First-principles data

Si (space group Fd-3m), ordered alloy with O on 1 of 16 Si sites, neutral Si15O cell of symmetry Imm2, in shear on (111) along [11-2], other stresses relaxed
functional: HSE06 on r2SCAN geometries
remark: the cell distorts with no load, and only one orientation of that was followed; on a coarse k-mesh that may miss the band edges
Eg at the highest stress reached in r2SCAN (highest filled to lowest empty state, 0 if the impurity supplies carriers): 0.27 eV